First-principles data

We ran GGA-PBE on a thin (111)-oriented layer of In3Y (about 10 Å thick, with Tl for the outermost In) (remark: doubtful) and found that its mean density of states in a window of roughly ±0.2 eV centred on EF is 0.552 states/eV per atom. When the (110) surface of TiAu2 (I4/mmm) (4.8 Å film) is calculated with DFT-LDA (remark: doubtful), the mean density of states in a window of roughly ±0.2 eV centred on EF is 0.926 states/eV per atom. We ran DFT-LDA on MnPt(110) (P4/mmm, #123) (10.1 Å film) (remark: not the ground state) and found that its mean density of states in a window of roughly ±0.2 eV centred on EF is 0.704 states/eV per atom, its degree of spin polarisation around EF is -27.28 % and its maximum local spin moment is 3.940 Bohr magnetons. We ran GGA-PBE on Al4CuRh(100) (I422, #97) (6.0 Å film) and found that its mean density of states in a window of roughly ±0.2 eV centred on EF is 0.613 states/eV per atom. We ran GGA-PBE on AlCoGaRu(110) (P4mm, #99) (8.4 Å film) and found that its mean density of states in a window of roughly ±0.2 eV centred on EF is 1.006 states/eV per atom. We ran GGA-PBEsol on the (001) surface of PdAl (P213) (4.9 Å film) and found that its mean density of states in a window of roughly ±0.2 eV centred on EF is 0.539 states/eV per atom. We ran DFT-LDA on AgCu2(10-10) (P-3m1, #164) (4.7 Å film) and found that its mean density of states in a window of roughly ±0.2 eV centred on EF is 0.393 states/eV per atom. When NiSi2Ti(001) (Pmmn, #59) (14.5 Å film) is calculated with PW91, the mean density of states in a window of roughly ±0.2 eV centred on EF is 0.600 states/eV per atom. When CeGeNi2Si (I4mm, #107) is calculated with optB86b-vdW (remark: doubtful), the mean density of states in a window of roughly ±0.2 eV centred on EF is 1.395 states/eV per atom. We ran rVV10 on a 2D slab of MgSiTe3 (R3m, #160) (1 layer) and found that its mean density of states in a window of roughly ±0.2 eV centred on EF is 0.449 states/eV per atom. We ran DFT-LDA on a 2D slab of hafnium(IV) telluride (HfTe2) (P-3m1, #164) (4 layers) and found that its mean density of states in a window of roughly ±0.2 eV centred on EF is 0.290 states/eV per atom. We ran GGA-PBE on the (100) surface of NiCu2 (Immm) (6.2 Å film) (remark: doubtful) and found that its mean density of states in a window of roughly ±0.2 eV centred on EF is 0.696 states/eV per atom. We ran GGA-PBE on a thin (001)-oriented layer of Pt4Ru (about 14 Å thick ({110} on the underlying cubic axes), with Au for the outermost Pt) and found that its mean density of states in a window of roughly ±0.2 eV centred on EF is 1.209 states/eV per atom. When BiO2Y2(100) (I4/mmm, #139) (7.8 Å film) is calculated with r²SCAN, the mean density of states in a window of roughly ±0.2 eV centred on EF is 0.217 states/eV per atom. We ran DFT-LDA on the (110) surface of In (Im-3m) (13.1 Å film) (remark: doubtful) and found that its mean density of states in a window of roughly ±0.2 eV centred on EF is 0.514 states/eV per atom. When orthorhombic NiSiTi(100) (9.1 Å film) is calculated with GGA-PBEsol, the mean density of states in a window of roughly ±0.2 eV centred on EF is 0.645 states/eV per atom.